Crystal, Symmetry, System, Theory, Remark, Result
Cu3In2GaSe6, C2, "Mn substituting for Cu (site 2 of 4), 1 in 6", r2SCAN, -, a-axis lattice constant 8.164 Å; b-axis lattice constant 11.62 Å; length of lattice vector c 12.96 Å; ⟨d⟩ from the doped site to its 4 NNs 2.540 Å; change in average atomic volume 2.875 %
Cd₅Zn₃S₈, "P3m1, #156", "Ga_Cd center (site 2 of 5), 1-in-15 replacement", r2SCAN, -, a-axis lattice constant 4.001 Å; length of lattice vector c 26.63 Å; ⟨d⟩ from the doped site to its 4 NNs 2.326 Å; change in average atomic volume -0.310 %
V₄AuSiC₂, "P6̄m2, #187", -, r2SCAN, -, a-axis lattice constant 2.947 Å; length of lattice vector c 12.58 Å; density ρ 7.951 g/cc; mean distance to the closest neighbouring atom 2.175 Å; minimum atomic pair distance r_min 1.993 Å
SrCa₂YPt, "P4/mmm, #123", -, r2SCAN, -, a-axis lattice constant 5.760 Å; length of lattice vector c 5.471 Å
Hf5Ge3, P63/mcm, "Au substituting for Hf (15-fold site), 1 in 20", r2SCAN, -, a-axis lattice constant 7.945 Å; length of lattice vector c 5.596 Å; ⟨d⟩ from the doped site to its 15 NNs 3.413 Å; change in average atomic volume 0.648 %
cubic CaSiO3 perovskite, Pm-3m, "Pt substituting for Si, 1 in 8", r2SCAN, -, a-axis lattice constant 3.619 Å; ⟨d⟩ from the doped site to its 6 NNs 1.930 Å; change in average atomic volume 4.136 %
Rb2MgMnF6, Fm-3m, -, r2SCAN, -, a-axis lattice constant 8.283 Å
Ba₈Pd₃Cu, "R3̄m, #166", -, r2SCAN, -, a-axis lattice constant 9.268 Å; length of lattice vector c 22.77 Å
Hf₂ZrSnSe₈, "P3m1, #156", -, r²SCAN+D3(BJ), -, a-axis lattice constant 3.777 Å; length of lattice vector c 24.85 Å
TiFe₄Zn, "F4̄3m, #216", "Mg_Zn center, 1-in-4 replacement", r2SCAN, doubtful, a-axis lattice constant 6.794 Å; ⟨d⟩ from the doped site to its 16 NNs 2.865 Å; change in average atomic volume 1.374 %
LaSe₂, "C2/m, #12", -, r2SCAN, -, a-axis lattice constant 8.397 Å; b-axis lattice constant 5.393 Å; length of lattice vector c 7.998 Å
SrCa₃Rh, "R3̄m, #166", "Cd_Ca center, 1-in-21 replacement", r2SCAN, -, a-axis lattice constant 7.976 Å; length of lattice vector c 9.718 Å; ⟨d⟩ from the doped site to its 2 NNs 2.698 Å; change in average atomic volume -1.519 %
ZrAu₂, "I4/mmm, #139", "Cd_Au center, 1-in-18 replacement", r2SCAN, -, a-axis lattice constant 3.575 Å; length of lattice vector c 8.861 Å; ⟨d⟩ from the doped site to its 10 NNs 2.951 Å; change in average atomic volume 0.695 %
MgCd3S2Se2, Amm2, "P substituting for Se, 1 in 8", r2SCAN, -, a-axis lattice constant 4.154 Å; b-axis lattice constant 8.397 Å; length of lattice vector c 12.02 Å; ⟨d⟩ from the doped site to its 4 NNs 2.518 Å; change in average atomic volume -0.650 %
MgZn₇O₈, "C2/m, #12", "Al_Zn center (site 1 of 4), 1-in-21 replacement", r2SCAN, -, a-axis lattice constant 9.999 Å; b-axis lattice constant 3.014 Å; length of lattice vector c 10.47 Å; ⟨d⟩ from the doped site to its 6 NNs 1.959 Å; change in average atomic volume 0.537 %
Hf₃Rh₄In, "C2/m, #12", -, r2SCAN, "doubtful: the cells may differ in a second way, such as a distortion that only some of them made, so their differences needn't come from the stated change", a-axis lattice constant 8.036 Å; b-axis lattice constant 4.520 Å; length of lattice vector c 8.113 Å
Pd₅Cu₂Sb, "Fmmm, #69", "Bi_Sb center, 1-in-4 replacement", r2SCAN, -, a-axis lattice constant 9.270 Å; b-axis lattice constant 9.281 Å; length of lattice vector c 11.32 Å; ⟨d⟩ from the doped site to its 10 NNs 2.797 Å; change in average atomic volume 0.897 %
Rh₄CuAl₃, "Pmmm, #47", "Co_Rh center (next to 8 Al and 6 Rh), 1-in-16 replacement", r2SCAN, -, a-axis lattice constant 2.964 Å; b-axis lattice constant 4.179 Å; length of lattice vector c 8.362 Å; ⟨d⟩ from the doped site to its 14 NNs 2.710 Å; change in average atomic volume -0.782 %
WMoS₃Se, "Cm, #8", -, r²SCAN+D3(BJ), -, a-axis lattice constant 12.69 Å; b-axis lattice constant 3.202 Å; length of lattice vector c 5.545 Å; density ρ 6.776 g/cc; mean distance to the closest neighbouring atom 2.421 Å; lattice parameter β (conventional cell) 98.21 °
Ca₂BiO₄, "Fd3̄m, #227", -, r2SCAN, -, a-axis lattice constant 9.551 Å
Nb₂C, "Pnma, #62", "Mn_Nb center (site 2 of 2), 1-in-16 replacement", PBEsol, -, a-axis lattice constant 10.76 Å; b-axis lattice constant 3.064 Å; length of lattice vector c 4.911 Å; ⟨d⟩ from the doped site to its 3 NNs 2.031 Å; change in average atomic volume -2.058 %
Sc2NbPt9, P4/mmm, "Lu substituting for Sc, 1 in 4", PBEsol, -, a-axis lattice constant 3.965 Å; length of lattice vector c 11.90 Å; ⟨d⟩ from the doped site to its 12 NNs 2.837 Å; change in average atomic volume 0.932 %
In₄N₂PAs, "R3m, #160", "S_N center (site 2 of 2), 1-in-8 replacement", r2SCAN, -, a-axis lattice constant 3.936 Å; length of lattice vector c 38.66 Å; ⟨d⟩ from the doped site to its 4 NNs 2.610 Å; change in average atomic volume 3.648 %
Cs₂BaSn₂Te₄, "C2/m, #12", -, HSE06, -, a-axis lattice constant 19.70 Å; b-axis lattice constant 4.564 Å; length of lattice vector c 9.788 Å
Heusler TiCu₂Al, -, "Na_Cu center, 1-in-16 replacement", r2SCAN, -, a-axis lattice constant 6.020 Å; ⟨d⟩ from the doped site to its 8 NNs 2.699 Å; change in average atomic volume 1.996 %
Zr₂PdNiGe₄, "Pm, #6", "In_Ge center (next to 3 Ge, 2 Ni, 2 Pd and 2 Zr), 1-in-16 replacement", r2SCAN, -, a-axis lattice constant 5.505 Å; b-axis lattice constant 4.025 Å; length of lattice vector c 6.187 Å; ⟨d⟩ from the doped site to its 9 NNs 2.834 Å; change in average atomic volume 0.610 %
6H-SiC, -, "Mo_Si center (site 1 of 3), x_Mo = 4.17%", r2SCAN, -, a-axis lattice constant 3.093 Å; length of lattice vector c 15.20 Å; ⟨d⟩ from the doped site to its 4 NNs 2.026 Å; change in average atomic volume 1.556 %
WMoO₆, "Pm, #6", "N_O center (site 1 of 6), 1-in-24 replacement", r²SCAN+rVV10, -, a-axis lattice constant 3.865 Å; b-axis lattice constant 3.725 Å; length of lattice vector c 7.068 Å; ⟨d⟩ from the doped site to its 2 NNs 1.979 Å; change in average atomic volume 0.772 %
coesite (SiO₂), -, "Se_O center (site 2 of 5), 1-in-16 replacement", HSE06, -, a-axis lattice constant 7.277 Å; b-axis lattice constant 12.54 Å; length of lattice vector c 7.219 Å; ⟨d⟩ from the doped site to its 2 NNs 2.186 Å; change in average atomic volume 5.561 %
HfZrSe₃Te, "P3̄m1, #164", "P_Se center (site 1 of 3), 1-in-18 replacement", r²SCAN+D3(BJ), -, a-axis lattice constant 3.811 Å; length of lattice vector c 25.05 Å; ⟨d⟩ from the doped site to its 3 NNs 2.536 Å; change in average atomic volume -1.653 %
Y4Rh3Pd, P4/mmm, "Ir substituting for Rh (site 3 of 3), 1 in 12", r2SCAN, -, a-axis lattice constant 4.840 Å; length of lattice vector c 6.929 Å; ⟨d⟩ from the doped site to its 8 NNs 2.954 Å; change in average atomic volume -0.008 %
HfNb2Mo, F-43m, "Sc substituting for Hf, 1 in 8", r2SCAN, -, a-axis lattice constant 6.613 Å; ⟨d⟩ from the doped site to its 8 NNs 2.881 Å; change in average atomic volume -0.003 %